Simulation summary

With rVV10, we obtain for Ca6S2OCl6 (space group P-31m, #162) a bulk modulus B of 29 GPa.
With rVV10, we obtain for Li2OsCl6 (space group R-3) a bulk modulus B of 22 GPa.
Calculations on LiAgMoO4 (space group I-4, #82) with DFT (PBEsol) yield a bulk modulus B of 39 GPa.
With DFT (PBEsol), we obtain for Mg2Cd2S3Se (space group Cm) a bulk modulus B of 56 GPa.
With DFT (PBEsol), we obtain for Zr2TiV6Mn3 (space group Immm, #71) a bulk modulus B of 180 GPa.
Calculations on Ru2Co3Ni (space group P3m1, #156) with DFT (PBEsol) yield a bulk modulus B of 257 GPa.
Calculations on La2Y3SbO8I2 (space group I4mm, #107) with SevenNet-l3i5 (machine-learned potential) yield a bulk modulus B of 62 GPa.
With hybrid DFT (HSE06), we obtain for SrPt3Si2 (space group P6/mmm) a bulk modulus B of 153 GPa.
With DFT (r2SCAN), we obtain for AgZnCdGaTe4 (space group Pm) a bulk modulus B of 43 GPa.
With PET-OMat-S (machine-learned potential), we obtain for Ca2Ni3CuSi2 (space group P3m1) a bulk modulus B of 76 GPa.
With DFT (r2SCAN), we obtain for NbVAu (space group Cmmm, #65) a bulk modulus B of 188 GPa.
With DFT (PBEsol), we obtain for Ba4Mo2SO7 (space group C2/m, #12) a bulk modulus B of 113 GPa.